crystal, symmetry, system, theory, remark, result
beta′-MgAg, -, -, r²SCAN + spin-orbit coupling, not checked against measurements, "ballistic-limit conductance per cross-sectional area, current crossing the (001) plane 0.787 ×10¹⁵ S/m²; ballistic-limit conductance per cross-sectional area, current crossing the (110) plane 0.795 ×10¹⁵ S/m²; ballistic-limit conductance per cross-sectional area, current crossing the (111) plane 0.846 ×10¹⁵ S/m²; average Sharvin conductance per unit area over all plane orientations 0.808 ×10¹⁵ S/m²"
hexagonal Be2 Hf1, P6/mmm, r2SCAN structure, LAK, the lattice has imaginary phonons at 295 K in one or more functionals, "ballistic-limit conductance per cross-sectional area, current crossing the (0001) plane 0.909 ×10¹⁵ S/m²; ballistic-limit conductance per cross-sectional area, current crossing the (10-10) plane 0.760 ×10¹⁵ S/m²; ballistic-limit conductance per cross-sectional area, current crossing the (11-20) plane 0.776 ×10¹⁵ S/m²; ballistic-limit conductance per cross-sectional area, current crossing the (10-11) plane 0.894 ×10¹⁵ S/m²"
Li2AuGa, F-43m, r2SCAN structure, r²SCAN + spin-orbit coupling, -, "ballistic-limit conductance per cross-sectional area, current crossing the (001) plane 0.824 ×10¹⁵ S/m²; ballistic-limit conductance per cross-sectional area, current crossing the (110) plane 0.810 ×10¹⁵ S/m²; ballistic-limit conductance per cross-sectional area, current crossing the (111) plane 0.828 ×10¹⁵ S/m²"
cubic Al2 Pd1, Fm-3m, -, r²SCAN + spin-orbit coupling, not checked against measurements, "ballistic-limit conductance per cross-sectional area, current crossing the (001) plane 0.953 ×10¹⁵ S/m²; ballistic-limit conductance per cross-sectional area, current crossing the (110) plane 0.919 ×10¹⁵ S/m²; ballistic-limit conductance per cross-sectional area, current crossing the (111) plane 0.971 ×10¹⁵ S/m²; average Sharvin conductance per unit area over all plane orientations 0.948 ×10¹⁵ S/m²"
L12 ZrRh3, Pm-3m, -, PBEsol, not checked against measurements, "ballistic-limit conductance per cross-sectional area, current crossing the (001) plane 1.04 ×10¹⁵ S/m²; ballistic-limit conductance per cross-sectional area, current crossing the (110) plane 1.05 ×10¹⁵ S/m²; ballistic-limit conductance per cross-sectional area, current crossing the (111) plane 1.08 ×10¹⁵ S/m²; average Sharvin conductance per unit area over all plane orientations 1.06 ×10¹⁵ S/m²"
L21 CuAuZn2, -, r2SCAN structure, HSE06, the lattice has imaginary phonons at 295 K in one or more functionals, "ballistic-limit conductance per cross-sectional area, current crossing the (001) plane 0.932 ×10¹⁵ S/m²; ballistic-limit conductance per cross-sectional area, current crossing the (110) plane 0.913 ×10¹⁵ S/m²; ballistic-limit conductance per cross-sectional area, current crossing the (111) plane 0.952 ×10¹⁵ S/m²"
SrIrIn4, Pmma, "r2SCAN structure, axes b < c < a", LAK, -, "ballistic-limit conductance per cross-sectional area, current crossing the (001) plane 0.198 ×10¹⁵ S/m²; ballistic-limit conductance per cross-sectional area, current crossing the (100) plane 0.205 ×10¹⁵ S/m²; ballistic-limit conductance per cross-sectional area, current crossing the (010) plane 0.297 ×10¹⁵ S/m²; ballistic-limit conductance per cross-sectional area, current crossing the (110) plane 0.291 ×10¹⁵ S/m²; ballistic-limit conductance per cross-sectional area, current crossing the (101) plane 0.211 ×10¹⁵ S/m²; ballistic-limit conductance per cross-sectional area, current crossing the (011) plane 0.287 ×10¹⁵ S/m²"
tetragonal As2 Ca1 Ru2, I4/mmm, r2SCAN structure, r2SCAN, -, "ballistic-limit conductance per cross-sectional area, current crossing the (001) plane 0.437 ×10¹⁵ S/m²; ballistic-limit conductance per cross-sectional area, current crossing the (100) plane 0.323 ×10¹⁵ S/m²; ballistic-limit conductance per cross-sectional area, current crossing the (110) plane 0.312 ×10¹⁵ S/m²; ballistic-limit conductance per cross-sectional area, current crossing the (101) plane 0.339 ×10¹⁵ S/m²; ballistic-limit conductance per cross-sectional area, current crossing the (111) plane 0.323 ×10¹⁵ S/m²"
LuPdAl, P-62m, r2SCAN structure, LAK, -, "ballistic-limit conductance per cross-sectional area, current crossing the (0001) plane 0.750 ×10¹⁵ S/m²; ballistic-limit conductance per cross-sectional area, current crossing the (10-10) plane 0.452 ×10¹⁵ S/m²; ballistic-limit conductance per cross-sectional area, current crossing the (11-20) plane 0.458 ×10¹⁵ S/m²; ballistic-limit conductance per cross-sectional area, current crossing the (10-11) plane 0.750 ×10¹⁵ S/m²"
tetragonal Cu1 In1 Pt2, P4/mmm, r2SCAN structure, r2SCAN, -, "ballistic-limit conductance per cross-sectional area, current crossing the (001) plane 0.573 ×10¹⁵ S/m²; ballistic-limit conductance per cross-sectional area, current crossing the (100) plane 0.432 ×10¹⁵ S/m²; ballistic-limit conductance per cross-sectional area, current crossing the (110) plane 0.437 ×10¹⁵ S/m²; ballistic-limit conductance per cross-sectional area, current crossing the (101) plane 0.531 ×10¹⁵ S/m²; ballistic-limit conductance per cross-sectional area, current crossing the (111) plane 0.507 ×10¹⁵ S/m²"
cubic Laves phase ZrMo2, -, -, r²SCAN + spin-orbit coupling, not checked against measurements, "ballistic-limit conductance per cross-sectional area, current crossing the (001) plane 0.620 ×10¹⁵ S/m²; ballistic-limit conductance per cross-sectional area, current crossing the (110) plane 0.627 ×10¹⁵ S/m²; ballistic-limit conductance per cross-sectional area, current crossing the (111) plane 0.610 ×10¹⁵ S/m²; average Sharvin conductance per unit area over all plane orientations 0.624 ×10¹⁵ S/m²"
tetragonal B2 Mo3, P4/mbm, -, HSE06, not checked against measurements, "ballistic-limit conductance per cross-sectional area, current crossing the (001) plane 0.809 ×10¹⁵ S/m²; ballistic-limit conductance per cross-sectional area, current crossing the (100) plane 0.895 ×10¹⁵ S/m²; ballistic-limit conductance per cross-sectional area, current crossing the (110) plane 0.862 ×10¹⁵ S/m²; ballistic-limit conductance per cross-sectional area, current crossing the (101) plane 0.803 ×10¹⁵ S/m²; ballistic-limit conductance per cross-sectional area, current crossing the (111) plane 0.810 ×10¹⁵ S/m²; average Sharvin conductance per unit area over all plane orientations 0.849 ×10¹⁵ S/m²"
YRhGe, Pnma, "r2SCAN structure, axes b < a < c", PBEsol, -, "ballistic-limit conductance per cross-sectional area, current crossing the (111) plane 0.368 ×10¹⁵ S/m²"
orthorhombic Ba3 Pb5, Cmcm, "r2SCAN structure, axes b < a < c", r²SCAN + spin-orbit coupling, -, "ballistic-limit conductance per cross-sectional area, current crossing the (111) plane 0.145 ×10¹⁵ S/m²"
Ti4P3, I-43d, r2SCAN structure, LAK, -, "ballistic-limit conductance per cross-sectional area, current crossing the (001) plane 0.461 ×10¹⁵ S/m²; ballistic-limit conductance per cross-sectional area, current crossing the (110) plane 0.450 ×10¹⁵ S/m²; ballistic-limit conductance per cross-sectional area, current crossing the (111) plane 0.466 ×10¹⁵ S/m²"
orthorhombic B2 Ca1 Rh2, Fddd, "r2SCAN structure, axes a < b < c", r2SCAN, -, "ballistic-limit conductance per cross-sectional area, current crossing the (111) plane 0.195 ×10¹⁵ S/m²"